Calculated properties

[G0W0@ωB97X-D3(BJ)//ωB97X-D3(BJ)] gaseous TaCl4(acac), name: (acetylacetonato)tetrachlorotantalum (remark: not checked against measurements): binding energy of occupied level 19, counted from the highest, with levels of like energy grouped = 15.8 eV, binding energy of occupied level 20, counted from the highest, with levels of like energy grouped = 16.3 eV, binding energy of occupied level 21, counted from the highest, with levels of like energy grouped = 17.4 eV, binding energy of occupied level 22, counted from the highest, with levels of like energy grouped = 18.0 eV, binding energy of occupied level 23, counted from the highest, with levels of like energy grouped = 19.2 eV, binding energy of occupied level 24, counted from the highest, with levels of like energy grouped = 20.5 eV
[G0W0@ωB97X-D3(BJ)//ωB97X-D3(BJ)] gaseous ZrCl4(OMe2), name: tetrachloro(dimethyl ether)zirconium (remark: not checked against measurements): binding energy of occupied level 19, counted from the highest, with levels of like energy grouped = 24.7 eV, binding energy of occupied level 20, counted from the highest, with levels of like energy grouped = 33.5 eV, binding energy of occupied level 21, counted from the highest, with levels of like energy grouped = 38.6 eV
[G0W0@ωB97X-D3(BJ)//ωB97X-D3(BJ)] gaseous HfCl4(OMe2), name: tetrachloro(dimethyl ether)hafnium (remark: not checked against measurements): binding energy of occupied level 19, counted from the highest, with levels of like energy grouped = 24.7 eV, binding energy of occupied level 20, counted from the highest, with levels of like energy grouped = 33.6 eV
[G0W0@ωB97X-D3(BJ)//ωB97X-D3(BJ)] gaseous Cu(nacnac)(CNMe), name: (N,N'-dimethyl-2,4-pentanediiminato)(methyl isocyanide)copper (remark: not checked against measurements): binding energy of occupied level 19, counted from the highest, with levels of like energy grouped = 14.2 eV, binding energy of occupied level 20, counted from the highest, with levels of like energy grouped = 14.7 eV, binding energy of occupied level 21, counted from the highest, with levels of like energy grouped = 15.2 eV, binding energy of occupied level 22, counted from the highest, with levels of like energy grouped = 15.5 eV, binding energy of occupied level 23, counted from the highest, with levels of like energy grouped = 16.3 eV, binding energy of occupied level 24, counted from the highest, with levels of like energy grouped = 16.7 eV
[G0W0@ωB97X-D3(BJ)//ωB97X-D3(BJ)] gaseous BOCl2, name: dichlorooxoboron (remark: not checked against measurements): binding energy of occupied level 19, counted from the highest, with levels of like energy grouped = 31.2 eV, binding energy of occupied level 20, counted from the highest, with levels of like energy grouped = 33.1 eV
[G0W0@ωB97X-D3(BJ)//ωB97X-D3(BJ)] gaseous RhCp(vtms)(CO), name: carbonyl(cyclopentadienyl)(vinyltrimethylsilane)rhodium (remark: not checked against measurements): binding energy of occupied level 19, counted from the highest, with levels of like energy grouped = 15.2 eV, binding energy of occupied level 20, counted from the highest, with levels of like energy grouped = 15.4 eV, binding energy of occupied level 21, counted from the highest, with levels of like energy grouped = 16.0 eV, binding energy of occupied level 22, counted from the highest, with levels of like energy grouped = 17.7 eV, binding energy of occupied level 23, counted from the highest, with levels of like energy grouped = 18.2 eV, binding energy of occupied level 24, counted from the highest, with levels of like energy grouped = 18.4 eV
[G0W0@ωB97X-D3(BJ)//ωB97X-D3(BJ)] gaseous Si(NH2)(NMe2)2, name: amidobis(dimethylamido)silicon (remark: not checked against measurements): binding energy of occupied level 19, counted from the highest, with levels of like energy grouped = 20.7 eV, binding energy of occupied level 20, counted from the highest, with levels of like energy grouped = 22.8 eV, binding energy of occupied level 21, counted from the highest, with levels of like energy grouped = 26.4 eV, binding energy of occupied level 22, counted from the highest, with levels of like energy grouped = 27.4 eV, binding energy of occupied level 23, counted from the highest, with levels of like energy grouped = 27.8 eV
[G0W0@ωB97X-D3(BJ)//ωB97X-D3(BJ)] gaseous Ru(C4H6)(CO)2, name: (butadiene)dicarbonylruthenium (remark: not checked against measurements): binding energy of occupied level 19, counted from the highest, with levels of like energy grouped = 25.9 eV, binding energy of occupied level 20, counted from the highest, with levels of like energy grouped = 34.2 eV
[G0W0@ωB97X-D3(BJ)//ωB97X-D3(BJ)] gaseous CF3CH2OCF2CHF2, name: 1,1,2,2-tetrafluoroethyl 2,2,2-trifluoroethyl ether (remark: not checked against measurements): binding energy of occupied level 19, counted from the highest, with levels of like energy grouped = 26.9 eV, binding energy of occupied level 20, counted from the highest, with levels of like energy grouped = 34.1 eV, binding energy of occupied level 21, counted from the highest, with levels of like energy grouped = 38.7 eV, binding energy of occupied level 22, counted from the highest, with levels of like energy grouped = 40.2 eV, binding energy of occupied level 23, counted from the highest, with levels of like energy grouped = 41.4 eV
[G0W0@ωB97X-D3(BJ)//ωB97X-D3(BJ)] gaseous RuCp(CO)2, name: dicarbonyl(cyclopentadienyl)ruthenium (remark: not checked against measurements): binding energy of occupied level 19, counted from the highest, with levels of like energy grouped = 18.4 eV, binding energy of occupied level 20, counted from the highest, with levels of like energy grouped = 18.5 eV, binding energy of occupied level 21, counted from the highest, with levels of like energy grouped = 18.5 eV, binding energy of occupied level 22, counted from the highest, with levels of like energy grouped = 23.1 eV, binding energy of occupied level 23, counted from the highest, with levels of like energy grouped = 27.4 eV, binding energy of occupied level 24, counted from the highest, with levels of like energy grouped = 34.0 eV
[G0W0@ωB97X-D3(BJ)//ωB97X-D3(BJ)] gaseous IrF2Cl2, name: dichlorodifluoroiridium (remark: not checked against measurements): binding energy of occupied level 19, counted from the highest, with levels of like energy grouped = 16.6 eV, binding energy of occupied level 20, counted from the highest, with levels of like energy grouped = 17.3 eV, binding energy of occupied level 21, counted from the highest, with levels of like energy grouped = 17.8 eV, binding energy of occupied level 22, counted from the highest, with levels of like energy grouped = 18.2 eV, binding energy of occupied level 23, counted from the highest, with levels of like energy grouped = 18.7 eV, binding energy of occupied level 24, counted from the highest, with levels of like energy grouped = 25.6 eV
[G0W0@ωB97X-D3(BJ)//ωB97X-D3(BJ)] gaseous Mo(PF3)4, name: tetrakis(trifluorophosphine)molybdenum (remark: not checked against measurements): binding energy of occupied level 19, counted from the highest, with levels of like energy grouped = 39.7 eV
[G0W0@ωB97X-D3(BJ)//ωB97X-D3(BJ)] gaseous AsOBr2, name: dibromooxoarsenic (remark: not checked against measurements): binding energy of occupied level 19, counted from the highest, with levels of like energy grouped = 29.5 eV, binding energy of occupied level 20, counted from the highest, with levels of like energy grouped = 30.5 eV
[G0W0@ωB97X-D3(BJ)//ωB97X-D3(BJ)] gaseous La(NH2)(NEtMe)2, name: amidobis(ethylmethylamido)lanthanum (remark: not checked against measurements): binding energy of occupied level 19, counted from the highest, with levels of like energy grouped = 23.2 eV, binding energy of occupied level 20, counted from the highest, with levels of like energy grouped = 23.7 eV, binding energy of occupied level 21, counted from the highest, with levels of like energy grouped = 24.2 eV, binding energy of occupied level 22, counted from the highest, with levels of like energy grouped = 24.6 eV, binding energy of occupied level 23, counted from the highest, with levels of like energy grouped = 25.3 eV, binding energy of occupied level 24, counted from the highest, with levels of like energy grouped = 26.8 eV
[G0W0@ωB97X-D3(BJ)//ωB97X-D3(BJ)] gaseous Al(EtCp)Me, name: (ethylcyclopentadienyl)(methyl)aluminium (remark: not checked against measurements): binding energy of occupied level 19, counted from the highest, with levels of like energy grouped = 20.5 eV, binding energy of occupied level 20, counted from the highest, with levels of like energy grouped = 21.4 eV, binding energy of occupied level 21, counted from the highest, with levels of like energy grouped = 22.5 eV, binding energy of occupied level 22, counted from the highest, with levels of like energy grouped = 24.8 eV, binding energy of occupied level 23, counted from the highest, with levels of like energy grouped = 27.3 eV
[G0W0@ωB97X-D3(BJ)//ωB97X-D3(BJ)] gaseous IrCp(C2H4)(CO), name: carbonyl(cyclopentadienyl)(ethylene)iridium (remark: not checked against measurements): binding energy of occupied level 19, counted from the highest, with levels of like energy grouped = 23.8 eV, binding energy of occupied level 20, counted from the highest, with levels of like energy grouped = 27.3 eV, binding energy of occupied level 21, counted from the highest, with levels of like energy grouped = 33.6 eV
[G0W0@ωB97X-D3(BJ)//ωB97X-D3(BJ)] gaseous NiCl2(py), name: dichloro(pyridine)nickel (remark: not checked against measurements): binding energy of occupied level 19, counted from the highest, with levels of like energy grouped = 13.3 eV, binding energy of occupied level 20, counted from the highest, with levels of like energy grouped = 13.8 eV, binding energy of occupied level 21, counted from the highest, with levels of like energy grouped = 13.8 eV, binding energy of occupied level 22, counted from the highest, with levels of like energy grouped = 14.1 eV, binding energy of occupied level 23, counted from the highest, with levels of like energy grouped = 14.6 eV, binding energy of occupied level 24, counted from the highest, with levels of like energy grouped = 14.8 eV
[G0W0@ωB97X-D3(BJ)//ωB97X-D3(BJ)] gaseous TaF5(py), name: pentafluoro(pyridine)tantalum (remark: not checked against measurements): binding energy of occupied level 19, counted from the highest, with levels of like energy grouped = 25.5 eV, binding energy of occupied level 20, counted from the highest, with levels of like energy grouped = 26.4 eV, binding energy of occupied level 21, counted from the highest, with levels of like energy grouped = 30.6 eV, binding energy of occupied level 22, counted from the highest, with levels of like energy grouped = 35.3 eV, binding energy of occupied level 23, counted from the highest, with levels of like energy grouped = 36.2 eV
[G0W0@ωB97X-D3(BJ)//ωB97X-D3(BJ)] gaseous CoCp(CO)(SMe2), name: carbonyl(cyclopentadienyl)(dimethyl sulfide)cobalt (remark: not checked against measurements; a ground state's spin is unsure): binding energy of occupied level 19, counted from the highest, with levels of like energy grouped = 17.3 eV, binding energy of occupied level 20, counted from the highest, with levels of like energy grouped = 17.7 eV, binding energy of occupied level 21, counted from the highest, with levels of like energy grouped = 17.9 eV, binding energy of occupied level 22, counted from the highest, with levels of like energy grouped = 20.2 eV, binding energy of occupied level 23, counted from the highest, with levels of like energy grouped = 22.2 eV, binding energy of occupied level 24, counted from the highest, with levels of like energy grouped = 23.2 eV
[G0W0@ωB97X-D3(BJ)//ωB97X-D3(BJ)] gaseous TiPhCl3, name: trichloro(phenyl)titanium (remark: not checked against measurements): binding energy of occupied level 19, counted from the highest, with levels of like energy grouped = 26.7 eV
[G0W0@ωB97X-D3(BJ)//ωB97X-D3(BJ)] gaseous SiCl3(dmae), name: trichloro(2-dimethylaminoethoxy)silane: binding energy of occupied level 19, counted from the highest, with levels of like energy grouped = 17.1 eV, binding energy of occupied level 20, counted from the highest, with levels of like energy grouped = 18.1 eV, binding energy of occupied level 21, counted from the highest, with levels of like energy grouped = 19.8 eV
[G0W0@ωB97X-D3(BJ)//ωB97X-D3(BJ)] gaseous Ir(thd)(CO)2, name: dicarbonyl(2,2,6,6-tetramethyl-3,5-heptanedionato)iridium (remark: not checked against measurements): binding energy of occupied level 19, counted from the highest, with levels of like energy grouped = 15.3 eV, binding energy of occupied level 20, counted from the highest, with levels of like energy grouped = 15.4 eV, binding energy of occupied level 21, counted from the highest, with levels of like energy grouped = 15.6 eV, binding energy of occupied level 22, counted from the highest, with levels of like energy grouped = 15.8 eV, binding energy of occupied level 23, counted from the highest, with levels of like energy grouped = 16.0 eV, binding energy of occupied level 24, counted from the highest, with levels of like energy grouped = 16.2 eV
[G0W0@ωB97X-D3(BJ)//ωB97X-D3(BJ)] gaseous Mo(NtBu)F, name: (tert-butylimido)fluoromolybdenum (remark: not checked against measurements): binding energy of occupied level 19, counted from the highest, with levels of like energy grouped = 27.0 eV, binding energy of occupied level 20, counted from the highest, with levels of like energy grouped = 34.2 eV